Formula; System; Method; Remark; Minimum O–Hf bond length [Å]; Length of the longest oxygen–hafnium bond [Å]; Surface–adsorbate O–Hf bond length [Å]
clean amorphous HfO2; "surface O atom (bonded to 2 Hf, and to Hf of the adsorbate; 0.5 Å below the adsorbate-free surface's top heavy atom) beside reacted HfCl4 (split into Cl3Hf (on Hf and O) and Cl (on Hf)), coverage 0.84 × 10¹⁴ cm⁻²"; r2SCAN+rVV10; "one small patch, and a learned potential made the glass; other products may be lower"; 2.18; 2.25; 1.94